DFT results

| formula | case | method | remark | result |
|---|---|---|---|---|
| RuCp2 adsorbed on fluorinated monoclinic ZrO2(001), with 7.5 bridging F per nm² | molecularly adsorbed at 0.93 per nm² | RPBE-D3//r2SCAN+rVV10 | not checked against measurements | binding energy to the surface (negative if bound) -0.59 eV |
| Al(C2H5)3 adsorbed on Al/Sc-terminated Al3Sc(111) precovered with 2.5 (MeCp) per nm² | in-plane cell area 2.03 nm² | rev-vdW-DF2 | this method missed its lab check on clean surfaces; the surface itself rearranges; may include a further rebuilding of the surface | ΔE_ads (negative for stable adsorption) -0.87 eV |
| H2O adsorbed on Ru/Si-terminated CsCl-type RuSi(110) precovered with 14.4 Si per nm² | 0.97 nm² cell | rev-vdW-DF2 | this method missed its lab check on clean surfaces | ΔE_ads (negative for stable adsorption) -0.20 eV |
| Cu(dmap)2 adsorbed on Al-terminated θ-CuAl2(001) precovered with 16.4 H per nm² | 1.83 nm² cell, dmap: 1-dimethylamino-2-propoxide | rev-vdW-DF2 | this method missed its lab check on clean surfaces; the surface itself rearranges; a bond is so stretched that an adsorbate may be little more than its pieces; the layer rearranges into a higher form than its reference, and a lower one may exist; an adsorbed state may be short-lived; it may split as it lands; may include a further rebuilding of the surface | ΔE_ads (negative for stable adsorption) -3.63 eV; shift in adsorption energy vs. the clean surface (positive if weaker) 1.21 eV |
| surface-bound CH3CHCH2 on silicon-terminated Mo5Si3(110) | - | rev-vdW-DF2 | this method missed its lab check | ΔE_ads (negative for stable adsorption) -1.40 eV; formation energy relative to CH4(g) and H2(g) 1.44 eV |
| cyclo[CH2CH2CH2CHCH]* on Pt(111) | - | RPBE//rev-vdW-DF2 | the same calculation in rev-vdW-DF2 missed its lab check | ΔE_ads (negative for stable adsorption) -0.38 eV; formation energy relative to CH4(g) and H2(g) 4.99 eV |
| GaEt3 adsorbed on bare GaAs(110) | molecularly adsorbed at 0.74 per nm² | RPBE-D3//r2SCAN+rVV10 | the same calculation in r2SCAN+rVV10 missed its lab check; at best metastable, as a reacted form is lower in r2SCAN+rVV10 | binding energy to the surface (negative if bound) -0.99 eV |
| SiH3CH3 on the Co/Si-terminated (100) surface of CoSi at an initial CH3 coverage of 6.8 nm⁻² | in-plane cell area 1.17 nm² | r2SCAN+rVV10//rev-vdW-DF2 | the same calculation in rev-vdW-DF2 missed its lab check on clean surfaces; the slab's lower magnetic state isn't used | ΔE_ads (negative for stable adsorption) -0.58 eV |
| RuCp2 adsorbed on bare Pd(111) | coverage 0.95 per nm², intact | r2SCAN+rVV10 | this method missed its lab check; partly dissociated, with a bond stretched by over 18% | binding energy to the surface (negative if bound) -1.74 eV |
| N2 adsorbed on Ir(111) precovered with 7.8 Cl per nm² | 1.03 nm² cell | RPBE//rev-vdW-DF2 | the same calculation in rev-vdW-DF2 missed its lab check on clean surfaces; the layer rearranges into a higher form than its reference, and a lower one may exist; the search may have missed a lower arrangement of the layer | ΔE_ads (negative for stable adsorption) 0.43 eV; shift in adsorption energy vs. the clean surface (positive if weaker) 0.60 eV |
| Ru(acac)3 adsorbed on hydroxylated anatase TiO2(001), with 4.7 terminal OH per nm² | molecularly adsorbed at 0.39 per nm² | rev-vdW-DF2//r2SCAN+rVV10 | not checked against measurements; the gap nearly closes, so it's sensitive to the cell and method; the real surface's reconstruction is left out | binding energy to the surface (negative if bound) -1.24 eV |
| GaMe3 adsorbed on AlN(10-10), with one OH on each top Al and one H on each top N | coverage 1.08 per nm², intact | rev-vdW-DF2//r2SCAN+rVV10 | not checked against measurements; the surface is metastable, as it has a lower form | binding energy to the surface (negative if bound) -0.76 eV |
| BCl3/α-Al2O3(1-102) adsorption system, bare surface | molecularly adsorbed at 0.82 per nm² | RPBE-D3//r2SCAN+rVV10 | not checked against measurements | binding energy to the surface (negative if bound) -2.31 eV |
| SiH2Cl2/NbSi2(10-12) (Si termination, CH3O precoverage 7.8 nm⁻²) | in-plane cell area 1.53 nm² | r2SCAN+rVV10//rev-vdW-DF2 | the same calculation in rev-vdW-DF2 missed its lab check on clean surfaces; the surface itself rearranges; an adsorbed state may be short-lived; it may split as it lands | ΔE_ads (negative for stable adsorption) -0.29 eV |
| MoO2Cl2 adsorbed on Mo(321) precovered with 16.2 B per nm² | 1.11 nm² cell | r2SCAN+rVV10//rev-vdW-DF2 | the same calculation in rev-vdW-DF2 missed its lab check on clean surfaces; it may split as it lands; the search may have missed a lower arrangement of the layer | ΔE_ads (negative for stable adsorption) -3.60 eV |
| CoCp2 adsorbed on Si(100)-(2×1), with one NH2 and one H on each dimer, and every NH2 on the same side of the row | molecularly adsorbed at 0.85 per nm² | RPBE-D3//r2SCAN+rVV10 | not checked against measurements | binding energy to the surface (negative if bound) -0.59 eV |
| CH3OH on ruthenium(0001) with a chd precoverage of 1.9 per nm² | 1.59 nm² cell, chd: 1,3-cyclohexadiene | RPBE//rev-vdW-DF2 | the same calculation in rev-vdW-DF2 missed its lab check on clean surfaces | ΔE_ads (negative for stable adsorption) 0.11 eV |
| Al(CH3)3 adsorbed on Rh(100) | - | RPBE//rev-vdW-DF2 | the same calculation in rev-vdW-DF2 missed its lab check | ΔE_ads (negative for stable adsorption) -0.78 eV; formation energy with Al(s), CH4(g) and H2(g) as reference states 1.33 eV |
| H2 adsorbed on fluorinated bixbyite In2O3(111), with 3.4 bridging F per nm² | coverage 0.56 per nm², intact | rev-vdW-DF2//r2SCAN+rVV10 | not checked against measurements | binding energy to the surface (negative if bound) -0.10 eV |
| Si2Cl6 on a free-standing WSe2 monolayer | molecularly adsorbed at 0.66 per nm² | ωB97M-V//r2SCAN+rVV10 | not checked against measurements | binding energy to the surface (negative if bound) -0.61 eV |
| Sn(NMe2)4 adsorbed on bare GaN(10-10) | molecularly adsorbed at 1.01 per nm² | rev-vdW-DF2//r2SCAN+rVV10 | not checked against measurements | binding energy to the surface (negative if bound) -4.14 eV |
| nitrogen atom adsorbed on the clean (110) facet of InAs | adsorbate loading of 0.64 per nm² | rev-vdW-DF2//r2SCAN+rVV10 | the same calculation in r2SCAN+rVV10 missed its lab check; a bond of the surface opens | binding energy to the surface (negative if bound) -3.16 eV; adsorption energy referenced to half a gas-phase N2 molecule 2.00 eV |
| SiH3CH3 adsorbed on Si-terminated tetragonal WSi2(112) precovered with 9.6 CO per nm² | in-plane cell area 1.24 nm² | rev-vdW-DF2 | this method missed its lab check on clean surfaces; the surface itself rearranges; the layer rearranges into a lower form than its reference; the layer has a lower arrangement that the search missed; the search may have missed a lower arrangement of the layer; may include a further rebuilding of the surface; the layer is metastable | ΔE_ads (negative for stable adsorption) -0.38 eV; shift in adsorption energy vs. the clean surface (positive if weaker) -0.07 eV |
| MgCp2 adsorbed on bare Ta(110) | coverage 0.81 per nm², intact | vdW-DF2 | the same calculation in r2SCAN+rVV10 missed its lab check; partly dissociated, with a bond stretched by over 18%; at best metastable, as a reacted form is lower in r2SCAN+rVV10 | binding energy to the surface (negative if bound) -0.88 eV |